Simulation summary

When Ba4CaB3N6 (Im-3m) is calculated with r²SCAN, the unscreened free-carrier plasma energy ħω_p is 1.64 eV, the lowest plasmon energy is 1.22 eV, the energy width of the transparent range above the plasmon is 0.54 eV, the solar-weighted absorptance of an optically thick sample is 78 %, the T_vis of a 10 nm film is 90 % and the mean ε2 over 800–2500 nm (interband only, no Drude term) is 4.8. We ran r²SCAN on Mg2PtIn (P63/mmc) and found that its unscreened free-carrier plasma energy ħω_p is 5.59 eV, its smallest eigenvalue of the unscreened plasma frequency tensor is 4.09 eV, its lowest plasmon energy is 13.34 eV, its solar-weighted absorptance of an optically thick sample is 39 %, its T_vis of a 10 nm film is 25 % and its width of the energy range where the principal components of Re ε differ in sign is 0.13 eV. When CsCl-type LaTl is calculated with r²SCAN, the unscreened free-carrier plasma energy ħω_p is 3.57 eV, the lowest plasmon energy is 10.60 eV, the plasmonic FOM (−Re ε/Im ε) at 633 nm is 0.38, the solar-weighted absorptance of an optically thick sample is 38 %, the T_vis of a 10 nm film is 25 % and the mean ε2 over 800–2500 nm (interband only, no Drude term) is 41. When SrAu4ZnIn (I-4m2) is calculated with r²SCAN, the unscreened free-carrier plasma energy ħω_p is 5.40 eV, the smallest eigenvalue of the unscreened plasma frequency tensor is 5.32 eV, the lowest plasmon energy is 9.82 eV, the plasmonic FOM (−Re ε/Im ε) at 633 nm is 0.63, the solar-weighted absorptance of an optically thick sample is 31 % and the T_vis of a 10 nm film is 22 %.